Calculated properties

When an iron-for-copper substitution in tetragonal Ru$_2$NiCu (P4/mmm) (1 in every 9 substituted) is calculated with MS-B86bl (remark: doubtful: it includes the strain energy of another functional's geometry), the substitution energy is -0.59 eV.
When the (11-20) surface plane of trigonal BaRhO$_6$I (P312) (d$_{slab}$ = 5.2 Å) is calculated with r2SCAN meta-GGA, the ionization potential is 5.68 eV.
We ran HSE06 hybrid DFT on a neutral lanthanum self-interstitial in tetragonal La$_2$Pt$_3$AuAl$_4$ (P-4m2) (relative to the pure elements, supercell of 40 atoms) (remark: doubtful: it includes the strain energy of another functional's geometry) and found that its formation energy is 1.57 eV.
We ran DFT (PBEsol) on the (110) surface plane of tetragonal WIr$_2$Al (P4/mmm) (d$_{slab}$ = 8.0 Å) and found that its work function is 4.92 eV.
We ran BLYP on the (100) surface of LaNiAs2 (P4/nmm) (9.9 Å film) and found that its density of states within about 0.2 eV of the Fermi level is 0.792 states/eV per atom.
We ran r2SCAN meta-GGA on cubic RhZnSb (F-43m) and found that its density of states within about 0.2 eV of the Fermi level is 0.492 states/eV per atom and its mean Fermi velocity is 8.510 10⁵ m/s.
We ran DFT-LDA on a gallium-for-aluminum substitution (site 1 of 3) in rhombohedral Ag$_5$Al$_3$ (R3m) (1 in every 12 substituted) and found that its density of states within about 0.4 eV of the Fermi level is 0.279 states/eV per atom.
We ran HSE06 hybrid DFT on the (10-10) surface of La3CoAl3Sn2 (P-62m) (12.8 Å film) and found that its density of states within about 0.2 eV of the Fermi level is 0.446 states/eV per atom.